{"compound": "hexagonal lanthanum oxide", "space_group": "P3̄m1, No. 164", "system": "nitrogen–nitrogen defect pair (N_O–N_O), most stable geometry for each charge state", "method": "r2SCAN meta-GGA", "remark": "the supercell may bias an open shell's anisotropy; not checked against measurements", "slope of the formation energy with tensile biaxial strain in the (001) plane (charge +3, Fermi level at the valence band top) [meV/%]": 71, "slope of the formation energy with tensile strain under uniaxial stress along [100] (charge +3, Fermi level at the valence band top, minimum over orientations) [meV/%]": -23, "slope of the formation energy with tensile strain under uniaxial stress along [100] (charge +3, Fermi level at the valence band top, maximum over orientations) [meV/%]": 77}
{"compound": "wurtzite GaN with Mg on 12.5% of the cation sites and Ge on 12.5% of the cation sites", "system": "stress-free, one quasi-random Ga36Mg6Ge6N48 cell", "method": "r2SCAN meta-GGA", "remark": "not checked against measurements", "electromechanical coupling kt² [%]": 1.8}
{"compound": "zinc-blende AlAs", "space_group": "F-43m", "system": "B on As's site", "method": "r2SCAN with HSE06 band edges + a polaron self-interaction correction", "remark": "may be too deep", "transition level above valence band (-1/-2) [eV]": 0.98, "transition level below conduction band (-1/-2) [eV]": 1.11}
{"compound": "wurtzite Al₀.₇₅Sc₀.₂₅N alloyed with Y at 8.33% of the cation sites", "system": "single-domain (0001) epitaxial film, 0% biaxial strain, alloy modeled by one Al₃₂Sc₁₂Y₄N₄₈ SQS", "method": "DFT (PBEsol)", "remark": "the same calculation in r2SCAN+rVV10 missed its lab check", "piezoelectric constant d33,f of a clamped film (along its normal) [pm/V]": 12.61}